First-principles data

Within TASK on r2SCAN geometries, bulk InAs (F-43m) in which 3.7% of the indium sites are occupied by beryllium (impurity density 6.6×10²⁰ cm⁻³) (periodic array of neutral dopants, at the undoped r2SCAN+rVV10 lattice, no spin-orbit coupling) (remark: not checked against measurements) is found to have a dopant scattering strength for holes 0.28 eV from the band edge at scattering vector 0.60 Å⁻¹, as rms matrix element times cell volume of 5 eV Å³.
Within TASK on r2SCAN geometries, SiGe (F-43m) with In on 1.56% of the Ge sites (3.7×10²⁰ cm⁻³) (ordered alloy, periodic array of neutral dopants, at the undoped r2SCAN lattice, no spin-orbit coupling) (remark: not checked against measurements) is found to have a dopant scattering strength for holes 0.26 eV from the band edge at scattering vector 0.49 Å⁻¹, as rms matrix element times cell volume of 76 eV Å³.
Within DFT-r2SCAN, bulk InP (F-43m) in which 3.12% of the phosphorus sites are occupied by germanium (impurity density 6.1×10²⁰ cm⁻³) (periodic array of neutral dopants, at the undoped r2SCAN+rVV10 lattice, no spin-orbit coupling) (remark: not checked against measurements) is found to have a dopant scattering strength for holes 0.23 eV from the band edge at scattering vector 0.53 Å⁻¹, as rms matrix element times cell volume of 130 eV Å³.
Within TASK on r2SCAN geometries, bulk GaAs (F-43m) in which 3.7% of the arsenic sites are occupied by carbon (impurity density 8.1×10²⁰ cm⁻³) (periodic array of neutral dopants, at the undoped r2SCAN lattice, no spin-orbit coupling) (remark: not checked against measurements) is found to have a dopant scattering strength for holes 0.34 eV from the band edge at scattering vector 0.64 Å⁻¹, as rms matrix element times cell volume of 11 eV Å³.
bulk GaAs (F-43m) in which 3.12% of the arsenic sites are occupied by silicon (impurity density 6.9×10²⁰ cm⁻³) (periodic array of neutral dopants, at the undoped r2SCAN lattice, no spin-orbit coupling) was studied in LAK on r2SCAN geometries (remark: not checked against measurements), where its dopant scattering strength for holes 0.27 eV from the band edge at scattering vector 0.55 Å⁻¹, as rms matrix element times cell volume equals 61 eV Å³.
crystalline SiGe (F-43m) containing 6.25 Tl_Si impurities per hundred Si sites (1.5×10²¹ cm⁻³) (ordered alloy, periodic array of neutral dopants, at the undoped r2SCAN lattice, no spin-orbit coupling) was studied in DFT-r2SCAN (remark: not checked against measurements), where its dopant scattering strength for holes 0.36 eV from the band edge at scattering vector 0.80 Å⁻¹, as rms matrix element times cell volume equals 160 eV Å³.
bulk InP (F-43m) in which 3.12% of the indium sites are occupied by magnesium (impurity density 6.1×10²⁰ cm⁻³) (periodic array of neutral dopants, at the undoped r2SCAN+rVV10 lattice, no spin-orbit coupling) was studied in TASK on r2SCAN geometries (remark: not checked against measurements), where its dopant scattering strength for holes 0.23 eV from the band edge at scattering vector 0.53 Å⁻¹, as rms matrix element times cell volume equals 19 eV Å³.
Within r2SCAN on r2SCAN+rVV10 geometries, hexagonal MoTe2 (2H, P63/mmc) with 12.5% Ta occupancy of the Mo site (1.6×10²¹ Ta atoms/cm³) (bulk layered crystal, periodic array of neutral dopants, at the undoped r2SCAN+rVV10 lattice, no spin-orbit coupling) (remark: not checked against measurements) is found to have a dopant scattering strength for holes 0.28 eV from the band edge at scattering vector 1.02 Å⁻¹, as rms matrix element times cell volume of 49 eV Å³.
crystalline InP (F-43m) containing 6.25 Cd_In impurities per hundred In sites (1.2×10²¹ cm⁻³) (periodic array of neutral dopants, at the undoped r2SCAN+rVV10 lattice, no spin-orbit coupling) was studied in TASK on r2SCAN geometries (remark: not checked against measurements), where its dopant scattering strength for holes 0.25 eV from the band edge at scattering vector 0.76 Å⁻¹, as rms matrix element times cell volume equals 76 eV Å³.
bulk InAs (F-43m) in which 3.12% of the indium sites are occupied by cadmium (impurity density 5.6×10²⁰ cm⁻³) (periodic array of neutral dopants, at the undoped r2SCAN+rVV10 lattice, no spin-orbit coupling) was studied in LAK on r2SCAN geometries (remark: not checked against measurements), where its dopant scattering strength for holes 0.24 eV from the band edge at scattering vector 0.52 Å⁻¹, as rms matrix element times cell volume equals 53 eV Å³.
Within DFT-r2SCAN, a 3C-SiC crystal (F-43m) with 1.5×10²¹ boron atoms per cubic centimeter incorporated on 3.12% of its silicon sites (periodic array of neutral dopants, at the undoped r2SCAN lattice, no spin-orbit coupling) (remark: not checked against measurements) is found to have a dopant scattering strength for holes 0.16 eV from the band edge at scattering vector 0.72 Å⁻¹, as rms matrix element times cell volume of 24 eV Å³.
2H-stacked WSe2 (P63/mmc) in which niobium substitutes for 2% of the tungsten atoms (impurity density 3.2×10²⁰ cm⁻³) (bulk layered crystal, periodic array of neutral dopants, at the undoped r2SCAN+rVV10 lattice, no spin-orbit coupling) was studied in TASK on r2SCAN+rVV10 geometries (remark: not checked against measurements), where its dopant scattering strength for holes 0.22 eV from the band edge at scattering vector 1.16 Å⁻¹, as rms matrix element times cell volume equals 19 eV Å³.
bulk InAs (F-43m) in which 3.12% of the indium sites are occupied by magnesium (impurity density 5.6×10²⁰ cm⁻³) (periodic array of neutral dopants, at the undoped r2SCAN+rVV10 lattice, no spin-orbit coupling) was studied in DFT-r2SCAN (remark: not checked against measurements), where its dopant scattering strength for holes 0.24 eV from the band edge at scattering vector 0.52 Å⁻¹, as rms matrix element times cell volume equals 15 eV Å³.
2H-stacked MoS2 (P63/mmc) in which phosphorus substitutes for 2.08% of the sulfur atoms (impurity density 7.7×10²⁰ cm⁻³) (bulk layered crystal, periodic array of neutral dopants, at the undoped r2SCAN+rVV10 lattice, no spin-orbit coupling) was studied in LAK on r2SCAN+rVV10 geometries (remark: not checked against measurements), where its dopant scattering strength for holes 0.62 eV from the band edge at scattering vector 0.66 Å⁻¹, as rms matrix element times cell volume equals 99 eV Å³.
Mg-doped GaN (P63mc, 6.25% of Ga sites substituted, 2.7×10²¹ cm⁻³) (periodic array of neutral dopants, at the undoped r2SCAN lattice, no spin-orbit coupling) was studied in TASK on r2SCAN geometries (remark: not checked against measurements), where its dopant scattering strength for holes 0.17 eV from the band edge at scattering vector 0.61 Å⁻¹, as rms matrix element times cell volume equals 19 eV Å³.
Within DFT-r2SCAN, cubic SiC (3C, F-43m) doped with 7.6×10²⁰ cm⁻³ Al (1.56% of the C sites) (periodic array of neutral dopants, at the undoped r2SCAN lattice, no spin-orbit coupling) (remark: not checked against measurements) is found to have a dopant scattering strength for holes 0.14 eV from the band edge at scattering vector 0.62 Å⁻¹, as rms matrix element times cell volume of 24 eV Å³.